{"formula": "ZrTiPt10", "sg": "C2/m", "xc": "SCAN+rVV10", "mean density of states in a window of roughly ±0.4 eV centred on EF [states/eV per atom]": 0.762}
{"formula": "ScZr₇(010) surface", "sg": "Immm, No. 71", "case": "9.8 Å thick film", "xc": "DFT (PBEsol)", "E_surf [J/m²]": 1.9}
{"formula": "Fe3Co2Pd", "sg": "P4/mmm", "xc": "HSE06 hybrid DFT", "mean density of states in a window of roughly ±0.2 eV centred on EF [states/eV per atom]": 0.208, "spin polarisation near the Fermi level [%]": -9.43, "largest local magnetic moment (spin contribution) [μB]": 3.433}
{"formula": "InMnF₃", "sg": "Ama2, No. 40", "xc": "r2SCAN meta-GGA", "remark": "not the ground state", "E_form [eV/atom]": -2.4}